First-principles data

1. Ti3MoSi2 in Cmmm: LDA (remark: doubtful: it includes the strain energy of another functional's geometry) ΔEf -0.61 eV atom⁻¹